Calculated properties

TaGe2 (P6222) by DFT-PBEsol => DOS near E_F (about ±0.4 eV) 0.321 states/eV per atom
KHg2 (1 1 0) (Imma), 6.5 Å thick film by PET-MAD-S 1.6 (machine-learned potential) => γ_surf 0.33 J m-2
wurtzite-derived zinc silicon nitride (1 0 0), 5.2 Å thick film by AM05 (remark: doubtful: it includes the strain energy of another functional's geometry) => γ_surf 2.01 J m-2
ordered Mg0.5Zn0.5O (Pmc21) by MACE-MPA-0 (machine-learned potential) => V/N 12.2 Å³/atom